Simulation summary

Q: What does vdW-DF2 give for Pb substituting for Al in Ti5ZnAl2 in C2/m (1 in 8) (remark: doubtful: it includes the strain energy of another functional's geometry)?
A: The substitutional energy is 2.0 eV.

Task: estimate the DFT-PBEsol result for a Zr atom occupying a Ca lattice site (Zr_Ca) (next to 8 In, 3 Pt and 2 Sn) in Ca-Pt-In-Sn compound Ca2Pt2In3Sn in Cm (1 out of 8).
Answer: substitutional energy 1.0 eV

Task: estimate the r²SCAN+rVV10 result for N substituting for C (6-fold site) in Cr3C2 in Cmcm (1 in 12).
Answer: substitutional energy -1.0 eV

Task: estimate the DFT-HSE06 result for a vanadium atom occupying a Nb lattice site in La-Nb-Al compound LaNb2Al4 in I4/mmm (1 out of 8).
Answer: substitutional energy 0.5 eV

Q: What does DFT (LDA) give for an As atom occupying a Si lattice site (As_Si) (site 2 of 2) in calcium silver silicide (Ca2AgSi3) in Fmmm (1 out of 12) (remark: doubtful: it includes the strain energy of another functional's geometry)?
A: The substitutional energy is -0.2 eV.

Task: estimate the r²SCAN+rVV10 result for Al substituting for In (12-fold site) in Ca3In4Ge2 in P31m (1 in 12).
Answer: substitutional energy 0.2 eV

Q: What does SevenNet-0+D3(BJ) (machine-learned potential) give for a S atom occupying a P lattice site (S_P) (site 3 of 3) in In7P6As in Imm2 (1 out of 12)?
A: The substitutional energy is -0.9 eV.

Task: estimate the DFT-PBEsol result for an In atom occupying a Zn lattice site (In_Zn) in La-Hg-Zn compound LaHg2Zn in Fm-3m (1 out of 8) (remark: doubtful).
Answer: substitutional energy -0.4 eV

Q: What does DFT-PBEsol give for Bi substituting for Ti in TiSi2 in P3212 (1 in 9)?
A: The substitutional energy is 5.1 eV.

Q: What does DFT-PBEsol give for an In atom occupying a Ga lattice site (In_Ga) in Fe-Ga compound Fe5Ga in C2/m (1 out of 4)?
A: The substitutional energy is 1.5 eV.

Task: estimate the optB88-vdW result for a vanadium atom occupying a Ta lattice site in Ta-Ni compound TaNi3 in P63/mmc (1 out of 6) (remark: doubtful: it includes the strain energy of another functional's geometry).
Answer: substitutional energy 0.6 eV

Task: estimate the DFT-HSE06 result for a Hf atom occupying a Sc lattice site (Hf_Sc) in La-Sc-Ni compound LaScNi4 in F-43m (1 out of 4).
Answer: substitutional energy 0.8 eV

Q: What does DFT-PBEsol give for Cr substituting for Pt (site 1 of 3) in Pt3Al in P4/mbm (1 in 24)?
A: The substitutional energy is 0.7 eV.

Task: estimate the r²SCAN+D3(BJ)-ATM result for a Ge atom occupying a P lattice site (Ge_P) in In3N2P in Cc (1 out of 6) (remark: doubtful: it includes the strain energy of another functional's geometry).
Answer: substitutional energy 1.9 eV

Task: estimate the HSE06+D3(BJ) result for a Sb atom occupying a Se lattice site (Sb_Se) (site 3 of 4) in AsSe2 in C2/m (1 out of 24) (remark: doubtful: it includes the strain energy of another functional's geometry).
Answer: substitutional energy 0.8 eV

Q: What does DFT-PBEsol give for a Mn atom occupying a Cr lattice site (Mn_Cr) (site 1 of 3) in chromium hafnium titanium nitride (Cr3HfTi2N6) in P3m1 (1 out of 12)?
A: The substitutional energy is 0.6 eV.